As$_{2}$BaMnPd [No. 119] was studied in r2SCAN, where its formation energy equals -0.87 eV per atom. Ba$_{2}$P$_{3}$ [No. 14] was studied in r2SCAN+rVV10, where its B/G equals 1.85, its speed of sound (longitudinal) equals 3.97 km/s, its transverse speed of sound equals 2.23 km/s, its average acoustic velocity equals 2.48 km/s, its Debye temp. equals 242 K and its κ$_{ph}$,min equals 0.51 W m⁻¹ K⁻¹. Within r2SCAN+U, Cd$_{2}$O$_{5}$Pu [No. 63] is found to have a per-atom electron population of the occupied O(2p) states of 4.8 and an occupied O 2p band center relative to the valence band maximum of -2.48 eV. In$_{3}$Sr [No. 63] was studied in r2SCAN, where its imaginary part of the interband dielectric function at 0.5 eV equals 55, its imaginary part of the interband dielectric function at 0.75 eV equals 53, its imaginary part of the interband dielectric function at 1 eV equals 46, its imaginary part of the interband dielectric function at 1.25 eV equals 33, its imaginary part of the interband dielectric function at 1.5 eV equals 27 and its imaginary part of the interband dielectric function at 2 eV equals 31. MnBr2Cl2 [C2/c] was studied in r2SCAN+U+rVV10, where its highest spin moment in any atom-centred sphere equals 3.79 μB. Fe$_{6}$O$_{15}$Sr$_{4}$Y$_{2}$ [No. 42] was studied in r2SCAN+U, where its volume per atom equals 12.9 Å^3/atom. Within r2SCAN, Al$_{5}$MgNi$_{6}$ [No. 71] is found to have a CIELAB lightness L* of 68, a color coordinate a* of 5, a b* value of -10 and a metric chroma C*$_{ab}$ of 11. Cl$_{5}$Rb$_{4}$Tl [No. 87] was studied in r2SCAN+rVV10, where its V$_{zz}$ at the Rb nucleus equals 0.47 ×10²¹ V/m², its EFG asymmetry parameter η at the Rb site equals 0.23, its modulus of the rubidium nuclear quadrupole coupling e²Qq/h equals 1.50 MHz, its highest-frequency Rb NQR line equals 0.758 MHz, its V$_{zz}$ at the Tl nucleus equals 1.21 ×10²¹ V/m² and its EFG asymmetry parameter η at the Tl site equals 0.00.